PET-OMAD-S (machine-learned potential) run on Sr2Pd2SbAs in C2/m, #12 finished: transverse speed of sound in a polycrystal = 1.835 km/s, elastic Debye temperature = 210.3 K
GAM run on iridium pernitride in P21/c, #14, ε = +1.5% along [100], all other strain components zero finished: energy relative to the unstrained cell = 3.524 meV/atom, uniaxial stress, positive in tension = 8.333 GPa